Computed values

| Formula | System | Method | Remark | BE(C 1s) − BE(C 1s of C bonded to 3 H and one C in Hf(NEtMe)4 gas) [eV] |
|---|---|---|---|---|
| (101) surface of α-cristobalite SiO₂ with a single-silanol density of 4.9 nm⁻² | C atom (in C6H15HfN2; bonded to 3 H and C; 4.1 Å above the adsorbate-free surface's top heavy atom) of the adsorbed product of the step O-Hf(NEtMe)3* → O-Hf(NEtMe)(NMeCHMe)* + HNEtMe (earlier: Hf(NEtMe)4 binds at O-H and loses NEtMe as HNEtMe), θ = 0.61 nm⁻² | PBEsol ΔSCF on r2SCAN+rVV10 geometries | not checked against measurements; the product may have lower forms | -0.15 |